Calculated properties

formula, space group, case, theory, remark, result
EuOBr, P4/nmm, "(100) surface, 9.9 Å film", HSE06 hybrid DFT, doubtful, CBM depth below vacuum 4.3 eV
orthorhombic Zr3TiN4, Cmmm, "neutral titanium monovacancy, relative to the pure elements, supercell of 32 atoms", GGA-PBEsol, -, defect formation enthalpy ΔHf 3.2 eV
(100)-oriented monoclinic IrRh2Co4 surface, C2/m, slab thickness = 12.7 Å, HSE06 hybrid DFT, -, calculated band gap 0.0 eV
cubic Nb3Au, Pm-3n, "platinum on the niobium site, 1-in-24 replacement", GGA-PBEsol, -, energy of substitution -0.9 eV
trigonal Ba3CaGe2O8, P-3m1, "chlorine on the oxygen site (2-fold site), 1-in-16 replacement", r2SCAN meta-GGA, -, energy of substitution 3.6 eV
hexagonal TaNbCN, P63mc, "neutral niobium-on-tantalum antisite, supercell of 32 atoms", optB88-vdW, -, density of states within about 0.4 eV of the Fermi energy 0.319 states/eV per atom
monoclinic InMoO4F, C2/m, "vanadium on the molybdenum site, 1-in-4 replacement", HSE06 hybrid DFT, -, lattice parameter a 9.199 Å; b-axis length 7.059 Å; unit-cell edge length c 8.832 Å; ⟨d⟩ from the doped site to its 4 NNs 1.708 Å; lattice volume change on a per-atom basis 0.027 %
(010)-oriented monoclinic La2AgF8 surface, C2/m, slab thickness = 11.3 Å, WC, -, electron work function 6.1 eV
(001)-oriented monoclinic Y2FeC2 surface, C2/m, slab thickness = 16.9 Å, GGA-PBEsol, -, electron work function 2.4 eV
trigonal KNaO, P3m1, -, RPA@r2SCAN, doubtful: it includes the strain energy of another functional's geometry, mixing energy relative to Na2O and K2O in the P-3m1 structure -16.48 meV atom⁻¹
Ti3SiC, -, "film with its surfaces parallel to the (001) planes, approximately 12 Å thick, indexed in the ordered unit cell, with Nb on the outermost Ti sites", r2SCAN meta-GGA, -, electron work function 4.0 eV
D03 Cu3Al, -, "scandium on the aluminum site, 1-in-8 replacement", r2SCAN meta-GGA, -, energy of substitution 0.5 eV